Relaxed structures from a DFT study of the reaction Pb (adatom) + Sb (top layer) → Pb (top layer) + Sb (adatom) (incorporation of an adatom) on clean Si(001)-2×1, with its top layer of Sb

They can include metastable forms and reference structures, such as a clean host or a free molecule. Learned potentials proposed many of the starting structures, and made any amorphous part.

A slab (H32PbSb16Si96), relaxed in r2SCAN+rVV10 with the first 64 atoms held:
145
Lattice="15.3748 0 0 0 15.3748 0 0 0 25" pbc="T T F"
H 1.922 0.789 6
H 5.766 0.789 6
H 9.609 0.789 6
H 13.453 0.789 6
H 1.922 3.055 6
H 5.766 3.055 6
H 9.609 3.055 6
H 13.453 3.055 6
H 1.922 4.633 6
H 5.766 4.633 6
H 9.609 4.633 6
H 13.453 4.633 6
H 1.922 6.899 6
H 5.766 6.899 6
H 9.609 6.899 6
H 13.453 6.899 6
H 1.922 8.476 6
H 5.766 8.476 6
H 9.609 8.476 6
H 13.453 8.476 6
H 1.922 10.742 6
H 5.766 10.742 6
H 9.609 10.742 6
H 13.453 10.742 6
H 1.922 12.32 6
H 5.766 12.32 6
H 9.609 12.32 6
H 13.453 12.32 6
H 1.922 14.586 6
H 5.766 14.586 6
H 9.609 14.586 6
H 13.453 14.586 6
Si 1.922 1.922 6.968
Si 5.766 1.922 6.968
Si 9.609 1.922 6.968
Si 13.453 1.922 6.968
Si 1.922 5.766 6.968
Si 5.766 5.766 6.968
Si 9.609 5.766 6.968
Si 13.453 5.766 6.968
Si 1.922 9.609 6.968
Si 5.766 9.609 6.968
Si 9.609 9.609 6.968
Si 13.453 9.609 6.968
Si 1.922 13.453 6.968
Si 5.766 13.453 6.968
Si 9.609 13.453 6.968
Si 13.453 13.453 6.968
Si 0 1.922 8.327
Si 3.844 1.922 8.327
Si 7.687 1.922 8.327
Si 11.531 1.922 8.327
Si 0 5.766 8.327
Si 3.844 5.766 8.327
Si 7.687 5.766 8.327
Si 11.531 5.766 8.327
Si 0 9.609 8.327
Si 3.844 9.609 8.327
Si 7.687 9.609 8.327
Si 11.531 9.609 8.327
Si 0 13.453 8.327
Si 3.844 13.453 8.327
Si 7.687 13.453 8.327
Si 11.531 13.453 8.327
Si 3.872 0 9.684
Si 7.66 0 9.683
Si 11.561 0 9.682
Si 15.345 0 9.686
Si 3.885 3.842 9.683
Si 7.659 3.848 9.695
Si 11.538 3.842 9.679
Si 15.356 3.839 9.673
Si 3.882 7.687 9.689
Si 7.662 7.687 9.694
Si 11.545 7.687 9.684
Si 15.346 7.687 9.677
Si 3.886 11.532 9.683
Si 7.659 11.527 9.695
Si 11.538 11.533 9.679
Si 15.356 11.536 9.673
Si 1.921 0 10.972
Si 9.613 0 10.967
Si 1.934 3.831 10.958
Si 9.602 3.863 10.998
Si 1.92 7.687 10.961
Si 9.609 7.687 10.994
Si 1.934 11.544 10.958
Si 9.602 11.512 10.998
Si 5.764 0 11.112
Si 13.452 0 11.117
Si 13.45 3.81 11.068
Si 5.764 3.856 11.136
Si 5.768 7.687 11.136
Si 13.449 7.687 11.093
Si 5.765 11.519 11.136
Si 13.449 11.565 11.068
Si 1.924 1.921 12.297
Si 9.609 1.921 12.29
Si 1.934 5.757 12.27
Si 9.577 5.783 12.344
Si 1.934 9.618 12.27
Si 9.577 9.592 12.344
Si 1.924 13.453 12.296
Si 9.609 13.454 12.29
Si 13.435 5.723 12.435
Si 13.435 9.651 12.435
Si 5.772 1.919 12.514
Si 13.447 1.922 12.512
Si 5.772 13.455 12.514
Si 13.447 13.453 12.512
Si 5.791 5.776 12.553
Si 5.791 9.598 12.553
Si 0.076 5.644 13.65
Si 0.075 9.731 13.649
Si 0.104 1.926 13.744
Si 3.74 1.919 13.745
Si 7.8 1.91 13.745
Si 11.419 1.927 13.749
Si 11.463 5.702 13.714
Si 11.463 9.672 13.714
Si 0.104 13.449 13.744
Si 11.419 13.448 13.749
Si 3.74 13.455 13.745
Si 7.801 13.466 13.745
Si 3.723 5.766 13.76
Si 7.788 5.842 13.845
Si 7.789 9.533 13.844
Si 3.723 9.609 13.76
Sb 0.308 7.688 15.148
Sb 11.346 7.687 15.317
Sb 0.439 0 15.424
Sb 3.39 0 15.431
Sb 8.138 0 15.431
Sb 11.089 0 15.428
Sb 0.427 3.843 15.449
Sb 3.389 3.837 15.433
Sb 8.13 3.827 15.414
Sb 11.088 3.839 15.45
Sb 0.426 11.532 15.449
Sb 3.389 11.538 15.433
Sb 8.13 11.548 15.414
Sb 11.088 11.535 15.45
Sb 3.291 7.687 15.46
Pb 8.165 7.688 15.824
Sb 13.585 7.688 17.067

A slab (H32PbSb16Si96), relaxed in r2SCAN+rVV10 with the first 64 atoms held:
145
Lattice="15.3748 0 0 0 15.3748 0 0 0 25" pbc="T T F"
H 1.922 0.789 6
H 5.766 0.789 6
H 9.609 0.789 6
H 13.453 0.789 6
H 1.922 3.055 6
H 5.766 3.055 6
H 9.609 3.055 6
H 13.453 3.055 6
H 1.922 4.633 6
H 5.766 4.633 6
H 9.609 4.633 6
H 13.453 4.633 6
H 1.922 6.899 6
H 5.766 6.899 6
H 9.609 6.899 6
H 13.453 6.899 6
H 1.922 8.476 6
H 5.766 8.476 6
H 9.609 8.476 6
H 13.453 8.476 6
H 1.922 10.742 6
H 5.766 10.742 6
H 9.609 10.742 6
H 13.453 10.742 6
H 1.922 12.32 6
H 5.766 12.32 6
H 9.609 12.32 6
H 13.453 12.32 6
H 1.922 14.586 6
H 5.766 14.586 6
H 9.609 14.586 6
H 13.453 14.586 6
Si 1.922 1.922 6.968
Si 5.766 1.922 6.968
Si 9.609 1.922 6.968
Si 13.453 1.922 6.968
Si 1.922 5.766 6.968
Si 5.766 5.766 6.968
Si 9.609 5.766 6.968
Si 13.453 5.766 6.968
Si 1.922 9.609 6.968
Si 5.766 9.609 6.968
Si 9.609 9.609 6.968
Si 13.453 9.609 6.968
Si 1.922 13.453 6.968
Si 5.766 13.453 6.968
Si 9.609 13.453 6.968
Si 13.453 13.453 6.968
Si 0 1.922 8.327
Si 3.844 1.922 8.327
Si 7.687 1.922 8.327
Si 11.531 1.922 8.327
Si 0 5.766 8.327
Si 3.844 5.766 8.327
Si 7.687 5.766 8.327
Si 11.531 5.766 8.327
Si 0 9.609 8.327
Si 3.844 9.609 8.327
Si 7.687 9.609 8.327
Si 11.531 9.609 8.327
Si 0 13.453 8.327
Si 3.844 13.453 8.327
Si 7.687 13.453 8.327
Si 11.531 13.453 8.327
Si 3.873 0 9.685
Si 7.662 0 9.688
Si 11.559 0 9.686
Si 15.344 0 9.685
Si 3.866 3.841 9.677
Si 7.663 3.845 9.685
Si 11.562 3.844 9.68
Si 15.352 3.84 9.676
Si 3.873 7.687 9.688
Si 7.662 7.687 9.689
Si 11.55 7.687 9.695
Si 15.34 7.687 9.686
Si 3.866 11.535 9.676
Si 7.663 11.53 9.684
Si 11.562 11.531 9.68
Si 15.352 11.535 9.676
Si 1.921 0 10.968
Si 1.921 3.842 10.968
Si 9.617 3.85 10.972
Si 1.918 7.688 10.968
Si 9.6 7.688 11
Si 1.921 11.533 10.967
Si 9.616 11.524 10.972
Si 9.612 15.373 10.979
Si 5.767 0 11.117
Si 13.451 -0.001 11.118
Si 5.757 3.829 11.098
Si 13.462 3.83 11.098
Si 5.772 7.688 11.121
Si 13.446 7.688 11.123
Si 5.756 11.547 11.096
Si 13.463 11.545 11.096
Si 1.921 1.921 12.29
Si 9.615 1.928 12.295
Si 1.913 5.765 12.287
Si 9.612 5.762 12.326
Si 1.914 9.611 12.287
Si 9.612 9.613 12.327
Si 9.615 13.444 12.297
Si 1.921 13.454 12.29
Si 5.766 1.92 12.516
Si 13.451 1.922 12.514
Si 5.746 5.742 12.493
Si 13.455 5.739 12.496
Si 5.745 9.635 12.489
Si 13.455 9.638 12.493
Si 5.767 13.453 12.516
Si 13.45 13.452 12.514
Si 0.108 1.921 13.741
Si 3.734 1.92 13.743
Si 7.799 1.916 13.747
Si 7.753 5.623 13.74
Si 0.102 5.76 13.741
Si 3.728 5.756 13.735
Si 0.101 9.616 13.739
Si 3.728 9.618 13.734
Si 7.749 9.747 13.736
Si 7.799 13.45 13.748
Si 0.108 13.454 13.741
Si 3.734 13.453 13.743
Si 11.424 1.939 13.755
Si 11.451 5.717 13.767
Si 11.453 9.654 13.764
Si 11.425 13.425 13.756
Pb 8.178 7.687 15.298
Sb 0.443 0 15.425
Sb 3.396 -0.001 15.426
Sb 0.441 3.842 15.427
Sb 3.393 3.842 15.426
Sb 0.44 7.689 15.423
Sb 3.414 7.688 15.405
Sb 11.71 7.687 15.397
Sb 0.442 11.533 15.426
Sb 3.393 11.531 15.425
Sb 8.137 15.37 15.418
Sb 11.089 15.37 15.418
Sb 8.138 3.789 15.483
Sb 11.075 3.835 15.486
Sb 11.073 11.528 15.492
Sb 8.14 11.576 15.486
Sb 9.863 7.751 17.501
